We ran r2SCAN+SOC on gold incorporated on the lithium sublattice (AuLi) in IrLiSn₄ (Fmmm) (substitution level 1/4) (remark: doubtful: it includes the strain energy of another functional's geometry) and found that its substitution energy is 1.4 eV. When lithium incorporated on the titanium sublattice (LiTi) in corundum-type dititanium trioxide (R3̄c) (substitution level 1/16) is calculated with HSE06 (remark: doubtful: a missing or small moment may come from starting with too little spin, or none), the substitution energy is 0.7 eV. We ran r²SCAN on sulfur incorporated on the nitrogen sublattice (SN) (site 1 of 2) in CN₃Ti₈ (P4̄m2) (substitution level 1/6) and found that its substitution energy is 2.4 eV. When hafnium incorporated on the titanium sublattice (HfTi) in TeTi₂ (I4/mmm) (substitution level 1/18) is calculated with PET-OMat-S (machine-learned potential), the substitution energy is 0.3 eV. When Sb substituting for Ta in NaBa3TaO6 (R-3c) (1 in 4) is calculated with vdW-DF3-opt1 (remark: doubtful: it includes the strain energy of another functional's geometry), the substitution energy is 5.1 eV. When indium incorporated on the antimony sublattice (InSb) (5-fold site) in stibnite antimony(III) sulfide (Pnma) (substitution level 1/16) is calculated with HSE06+D3(BJ) (remark: doubtful: it includes the strain energy of another functional's geometry), the substitution energy is -0.4 eV. When cobalt incorporated on the gold sublattice (CoAu) (next to 4 Ag, 2 Au and 6 Zn) in Ag₂Au₅Zn₅ (C2/m) (substitution level 1/15) is calculated with PET-OMat-S (machine-learned potential), the substitution energy is 1.0 eV. We ran rev-vdW-DF2 on gold incorporated on the platinum sublattice (AuPt) (6-fold site) in Ba₃Ga₂Pt₇ (C2/m) (substitution level 1/21) (remark: doubtful: it includes the strain energy of another functional's geometry) and found that its substitution energy is 0.1 eV. We ran HSE06+D3(BJ) on sulfur incorporated on the tellurium sublattice (STe) in Nb₂Te (P4/nmm) (substitution level 1/8) and found that its substitution energy is -1.2 eV. We ran PBEsol on Ge substituting for Al (site 3 of 4) in Al4NP3 (Cm) (1 in 16) and found that its substitution energy is 1.9 eV. When iridium incorporated on the cobalt sublattice (IrCo) (next to 8 Fe and 4 Pt) in Co₃Fe₆Ni₃Pt₄ (Cmmm) (substitution level 1/6) is calculated with LDA (remark: doubtful: it includes the strain energy of another functional's geometry), the substitution energy is 0.1 eV. When nitrogen incorporated on the selenium sublattice (NSe) in rock-salt tin(II) selenide (Fm3̄m) (substitution level 1/16) is calculated with HSE06 (remark: doubtful: it includes the strain energy of another functional's geometry), the substitution energy is 2.4 eV.